First-principles data

## 4H-carborundum, H_{i}-Ge_{Si} pair, 4H polytype, charge +1, Cs symmetry, atom: the defect's H, with 1 C and 1 Si as neighbours
DFT (r2SCAN) results
Einstein frequency along the stiffest axis (all other atoms fixed): 2638 cm⁻¹
middle principal Einstein frequency of the atom with the rest of the lattice held fixed: 951 cm⁻¹
Einstein-oscillator wavenumber ν̃_E for one atom vibrating along its axis of smallest force constant in an otherwise rigid lattice: 518 cm⁻¹